Simulation summary

OH-terminated amorphous HfO2 (6.7 OH nm⁻²), band of the bend of OH bonded to two Hf (mixed with the rock of CH3 bonded to Si; the lower in wavenumber of 2 such; 2 modes per cell) at the reacting site after the step O-H* + SiMe3(NMe2) → O-SiMe3* + HNMe2, A_cell = 1.2 nm² by rev-vdW-DF2 (remark: such values missed their lab check in r2SCAN+rVV10; one small patch, and a learned potential made the glass; the product may have lower forms) -> harmonic wavenumber (intensity-weighted mean) 770 cm-1
F-43m AlAs containing 3.4×10²⁰ cm⁻³ of Se_As defects (1.56% of As sites), neutral dopants in a periodic supercell, undoped r2SCAN lattice parameters, without SOC by r²SCAN (remark: not checked against measurements) -> dopant scattering potential for electrons (rms matrix element times cell volume, between states 1.11 Å⁻¹ apart and 0.00 eV from the band edge) 75 eV Å³
simulation model 2 of a non-crystalline SiO2 layer over non-crystalline InGaZnO4, O atom (bonded to 1 H at 0.97 Å, 1 Ga at 1.83 Å and 1 In at 2.23 Å; bonded to the added H; 2.0 Å into the amorphous InGaZnO4 from the interface) at an O vacancy with added H (charge +3; 2.4 Å into the amorphous InGaZnO4 from the interface) in a stack by PBEsol ΔSCF on HSE06 geometries (remark: atoms' shifts narrowly missed their lab check; one small model of the interface; includes a wider rearrangement of the stack; an unsure alignment; atoms move off their sites; the passivant doesn't stay bonded at the defect) -> core-level O 1s binding-energy shift (relative to the mean line inside the amorphous InGaZnO4 without the defect) 1.74 eV, initial-state part of the O 1s shift (relative to the mean line inside the amorphous InGaZnO4 without the defect) 0.82 eV, final-state (screening) part of the O 1s shift (relative to the mean line inside the amorphous InGaZnO4 without the defect) 0.92 eV
non-crystalline In-Zn oxide of metal composition In:Zn = 2:1, Zn atom (bonded to 4 O; 3.37 Å from the defect) at an O vacancy (charge +2; the missing O was bonded to 4 In; nearest metals In at 2.3 Å, In at 2.4 Å, In at 2.5 Å, In at 2.8 Å and Zn at 3.4 Å) by LAK on r²SCAN geometries (remark: such values missed their lab check; a learned potential made the glass; the sign means little, as η is near 1) -> quadrupole coupling C_Q of ⁶⁷Zn 24.3 MHz
pristine MgO(100), surface Mg atom (bonded to 5 O, and to N of the adsorbate; 0.1 Å above the adsorbate-free surface's top heavy atom; one of 3 alike) beside intact adsorbed Hf(NEtMe)4, surface concentration Γ = 0.71 nm⁻² by r²SCAN ΔSCF on r²SCAN+rVV10 geometries (remark: its lab check passed, but had no case like this; its calibration, in a metal, may not carry over) -> core-level Mg 2p3/2 binding energy (from the vacuum level of the adsorbate-free surface, calibrated to one measured line) 53.60 eV
AlN (F-43m), C on Al's site at the intrinsic stacking fault on (111), charge +1, relative to its site in the bulk on the polar fault's lower-energy side by PBEsol on rescaled r²SCAN geometries (VASP) (remark: not checked against measurements; uncertain by about 0.02 eV from the potential step across the fault) -> site energy (0.3 Å from the fault's middle towards the cation face, in hexagonal stacking) 0.153 eV, site energy (2.2 Å from the fault's middle towards the anion face, in hexagonal stacking) 0.384 eV, site energy (2.8 Å from the fault's middle towards the cation face, in cubic stacking) 0.015 eV
reaction Co(tmeda)Cl2* → Co(tmeda)Cl* + Cl* on Co/Si-terminated CoSi(100) precovered with 14.1 Si per nm², 1.56 nm² cell, tmeda: tetramethylethylenediamine by harmonic transition-state theory on r²SCAN+rVV10//rev-vdW-DF2 (remark: the same calculation in rev-vdW-DF2 missed its lab check on clean surfaces' barriers; the surface itself rearranges; the energy of spin polarization is rev-vdW-DF2's; the slab's lower magnetic state isn't used; may be too fast, as any rise to the separated fragments isn't counted) -> log10 of the reaction probability per collision from the gas (300 °C) 0.0
Ni (Fm-3m), free-standing 1.21 nm thick (100) film, 7 atomic layers, 300 K, current along [011] by RPBE on rescaled PBEsol geometries (remark: not checked against measurements) -> ballistic conductance per width (Fermi level shifted by -0.2 eV) 23.7 G₀/nm, ballistic conductance per width (Fermi level shifted by -0.1 eV) 24.8 G₀/nm, ballistic conductance per width (Fermi level shifted by +0.1 eV) 23.7 G₀/nm, ballistic conductance per width (Fermi level shifted by +0.2 eV) 21.4 G₀/nm
reaction Zr(cyclo[C(CH2)CHCHCHCH])(MeCp)* → Zr(MeCp)* + cyclo[C(CH2)CHCHCHCH]* on Al-terminated D023-ZrAl3(110) by RPBE//rev-vdW-DF2 (remark: only an estimate, as no saddle converged) -> activation barrier from the adsorbed reactant 0.53 eV
gas-phase formation of SiHCl(CH2CH3)2 and Zn(C2H5)Cl from SiHCl2CH2CH3 and Zn(C2H5)2 via ligand exchange by PW6B95-D3(BJ)//ωB97X-D3(BJ) (remark: not checked against measurements) -> activation enthalpy at 298 K (from separated reactants, singlet path) 77.1 kJ/mol
diamond cubic Si (Fd-3m), Ga on Si's site next to interstitial Fe, net spin 4 μB at charge +1 and 3 μB at charge 0 by HISS (remark: this method missed its lab check) -> transition level above valence band (+1/0) 0.35 eV, transition level below conduction band (+1/0) 1.08 eV
Sc(Me-amd)3 adsorbed on Al/Sc-terminated Al3Sc(111) precovered with 15.3 Al per nm², 2.03 nm² cell, Me-amd: N,N'-dimethylacetamidinate by r²SCAN+rVV10//rev-vdW-DF2 (remark: the same calculation in rev-vdW-DF2 missed its lab check on clean surfaces; the surface itself rearranges; the layer rearranges into a higher form than its reference, and a lower one may exist) -> adsorption energy (negative if bound) -2.98 eV
N(CH3)2 on Si-precovered (13.7 nm⁻²), Si-terminated NbSi2(10-12), lateral cell area: 1.53 nm² by rev-vdW-DF2 (remark: this method missed its lab check on clean surfaces; the surface itself rearranges; the layer rearranges into a higher form than its reference, and a lower one may exist; the layer has a lower arrangement that the search missed) -> formation energy (against CH4(g), NH3(g) and H2(g)) 0.84 eV, change in adsorption energy from the clean surface (positive if weaker) 0.30 eV
OH-terminated amorphous InGaZnO4 (6.9 OH nm⁻²), band of the bend of OH bonded to two Zn (mixed with the twist of SiH2 bonded to two O; the higher in wavenumber of 2 such; one mode per cell) at the reacting site after the step O-H* + O-SiH2(NEt2)* → (O)2SiH2* + HNEt2 (earlier: SiH2(NEt2)2 binds at O-H and loses NEt2 as HNEt2), A_cell = 1.2 nm² by rev-vdW-DF2 (remark: such values missed their lab check in r2SCAN+rVV10; one small patch, and a learned potential made the glass; the product may have lower forms) -> harmonic wavenumber 759 cm-1
AlH3(N(CH3)3) adsorbed on Ru(0001) precovered with 2.5 acac per nm², 1.59 nm² cell, acac: acetylacetonate by rev-vdW-DF2 (remark: this method missed its lab check on clean surfaces) -> adsorption energy (negative if bound) -3.25 eV
cubic Mo (Im-3m), (100) cleavage through a layer of substitutional Ge on Mo sites, 1 Ge per 4 primitive in-plane unit cells (planar density 2.52 × 10¹⁴ cm⁻²), electrically neutral cell, fracture plane between layers initially 1.58 Å apart by r²SCAN (remark: r2SCAN probably overstates the clean faces' magnetism) -> traction (at a rigid opening of 2.2 Å) 10.8 GPa
short-circuited metal-insulator-metal stack (metal: V(111), insulator: wurtzite AlN(0001)), MFM stack with abrupt interfaces, single-domain FE of 8 cation layers, BCC vanadium strained to the FE lattice by LDA on r²SCAN+rVV10 geometries (remark: not checked against measurements; an electrode reconstructed) -> out-of-plane electric field in the film (negative if it opposes the polarization) -1.7 MV/cm
Co(cyclo[C(CHCH3)CHCHCHCH]) adsorbed on Co/Si-terminated CoSi2(110) by rev-vdW-DF2 (remark: the surface itself rearranges) -> net Bader charge on the adsorbate -1.42 e, work function change on adsorption (one adsorbate per 1.21 nm²) -0.82 eV, highest harmonic wavenumber of the adsorbate 3092 cm-1
amorphous In-Ga-Zn oxide (In:Ga:Zn = 1:2:1), O atom (of a hydroxyl; neighbours Ga at 1.89 Å (which has 4 O), Ga at 1.99 Å (5 O); H at 0.980 Å; 0.98 Å from the defect) at interstitial H (charge -1; as a hydroxyl; nearest metals Ga at 2.4 Å, Ga at 2.4 Å, In at 2.8 Å, Ga at 2.9 Å and Ga at 3.0 Å) by r²SCAN ΔSCF (remark: a learned potential made the glass; it may ionize in a larger cell; metals trap two of the electrons, and in HSE06 such forms are almost never as stable as charge +1; includes a lasting rearrangement of the glass; without the cell's charged background, about 0.2 eV higher per unit of positive charge) -> core-level O 1s binding-energy shift (relative to its element's mean in the defect-free film) 2.12 eV
cubic TiC (Fm-3m), N_i center, energetically most favorable site, N supplied by NH3 precursor, H2 given off by RPBE on rescaled r²SCAN geometries (remark: not checked against measurements; the lowest interstitial has a host atom off its site, which may take a high barrier to reach; in the undisturbed crystal it would dissolve less, bind to vacancies much more strongly and perhaps move faster) -> solution energy (without zero-point energy) 2.23 eV, solution energy (with zero-point energy from r2SCAN) 1.82 eV
corundum (Al2O3), Hg_Al center, charge 0, spin 1/2, about C1 symmetry, nucleus: O with 4 Al at 1.84 to 2.00 Å, 6.01 Å from the atom with the most spin by HSE -> net p spin on the atom (in its PAW sphere) 0.018 electrons
hexagonal GaN, (Cd_Ga–S_N) defect complex, charge +1, spin 1/2, about C1 symmetry, nucleus: Ga with 4 N at 1.94 Å, 1.94 Å from the atom with the most spin by PBEsol on HSE06 geometries -> quadrupole coupling eQVzz/h of ⁶⁹Ga 6.39 MHz, net spin on the atom (in its Voronoi cell) 0.000 electrons
reaction SiH2Cl2* → SiHCl2* + H* on Si-terminated PtSi(011) (axes b < a < c) precovered with 15.8 Si per nm², lateral cell area: 1.58 nm² by rev-vdW-DF2 (remark: not checked against measurements; the surface itself rearranges; the layer rearranges into a higher form than its reference, and a lower one may exist; the layer rearranges into a lower form than its reference; an adsorbed state may be short-lived; the search may have missed a lower arrangement of the layer) -> reaction energy (each species adsorbed separately) -1.11 eV
the gas-phase ion-pair formation e⁻ + MnCp(CO)2(CNMe) → Mn(CO)2(CNMe)⁺ + Cp⁻ + e⁻, CNMe: methyl isocyanide by PBE0-D3(BJ)//ωB97X-D3(BJ) (remark: not checked against measurements; the double hybrid and the other functionals disagree) -> thermochemical threshold energy at 0 K 8.15 eV
the gas-phase protolysis MoF6 + PH3 → Mo(PH2)F5 + HF by transition-state theory with Eckart tunneling on CCSD(T)//ωB97X-D3(BJ) (remark: the same calculation in ωB97M-V missed its lab check on rates; its basis overbinds saddles with such heavy atoms, so the barrier is probably too low) -> log10 of the rate constant in cm³ molecule⁻¹ s⁻¹ (100 °C, high-pressure limit) -31.1, log10 of the rate constant in cm³ molecule⁻¹ s⁻¹ (200 °C, high-pressure limit) -27.3, log10 of the rate constant in cm³ molecule⁻¹ s⁻¹ (300 °C, high-pressure limit) -24.8, log10 of the rate constant in cm³ molecule⁻¹ s⁻¹ (400 °C, high-pressure limit) -23.0
TiAl (P4/mmm), L10 structure, in compression along [110], other stresses relaxed by r²SCAN -> lowest phonon frequency (over a small supercell's wavevectors without the translations, negative if imaginary, at 12% compressive strain) 0.62 THz
reaction Si3H8* → SiH3SiH2* + SiH3* on Si-terminated IrSi(011) (axes b < a < c) precovered with 5.1 F per nm², lateral cell area: 1.57 nm² by r²SCAN+rVV10//rev-vdW-DF2 (remark: the same calculation in rev-vdW-DF2 missed its lab check on clean surfaces' barriers; the surface itself rearranges; any barrier to entering the layer is left out; only an estimate, as no saddle converged; further bonds break past the saddle) -> energy of the transition state relative to the gas-phase reactant -0.89 eV
monoclinic Sn4Ni3 (C2/m) by PBEsol + Boltzmann transport (remark: the same calculation in r2SCAN missed its lab check) -> phonon-limited resistivity at 673 K (xx, along a) 42.9 μΩ cm, phonon-limited resistivity at 673 K (yy, along b) 20.6 μΩ cm, phonon-limited resistivity at 673 K (zz) 37.7 μΩ cm, phonon-limited resistivity at 673 K (xz) 13.8 μΩ cm, phonon-limited resistivity at 673 K (averaged over directions) 28.6 μΩ cm
acid-hydrolytic rupture of the Si–N linkage of Si(OH)3-NHSi(NH2)3 (a molecular model of silicon nitride) by H3O⁺ in aqueous media, associative attack at 1 molar etchant, with 3 more water molecules included explicitly by PBE0-D3(BJ)/SMD//B3LYP-D4 (remark: this method missed its lab check) -> Gibbs energy of the reactant complex relative to the separated reactants (25 °C) -28.7 kJ/mol, Gibbs energy of the first transition state relative to the separated reactants (Si-O forms, 25 °C) 29.3 kJ/mol, Gibbs energy of the first intermediate relative to the separated reactants (adduct, 25 °C) 11.7 kJ/mol, Gibbs energy of the second transition state relative to the separated reactants (H transfer, 25 °C) 16.2 kJ/mol, Gibbs energy of the second intermediate relative to the separated reactants (adduct, 25 °C) -5.8 kJ/mol, Gibbs energy of the third transition state relative to the separated reactants (Si-N breaks, 25 °C) -0.5 kJ/mol
2×1-reconstructed Si0.5Ge0.5(100) surface, one Cl per dimer atom, etch step (*Si)GeCl3 + Cl(g) → *Si• + GeCl4(g) (Cl• breaking the last Ge-Si back bond, from the Ge side; once the site has reacted with 2 Cl2), site with one Ge atom initially bonded to three Cl (2.17, 2.18, 2.19 Å) and one Si (2.53 Å), 1.22 nm² surface cell by r²SCAN+rVV10 (remark: includes the strain of a crowded layer; one random arrangement of the alloy) -> Ge-Cl distance at the transition state (a bond that the reaction forms) 2.93 Å, Ge-Si distance at the transition state (a bond that the reaction breaks) 2.63 Å, lower bound on the transition state's imaginary frequency 163 cm-1
Al(CH3)3 adsorbed on Al-terminated Al3Ti(110) precovered with 10.0 Cl per nm², lateral cell area: 1.4 nm² by optB88-vdW//rev-vdW-DF2 (remark: the same calculation in rev-vdW-DF2 missed its lab check on clean surfaces; the surface itself rearranges; the layer has a lower arrangement that the search missed; may include a further rebuilding of the surface) -> adsorption energy (negative if bound) -0.72 eV
F-43m InSb containing 4.5×10²⁰ cm⁻³ of Si_Sb defects (3.12% of Sb sites), neutral dopant repeated periodically, cell clamped at the dopant-free r2SCAN+rVV10 lattice, SO coupling ignored by LAK on r²SCAN geometries (remark: not checked against measurements) -> Fermi level below the valence band edge (undoped host with as many holes in rigid bands) 0.198 eV, density of states at the Fermi level (undoped host with as many holes in rigid bands) 3.6e+21 per eV per cm³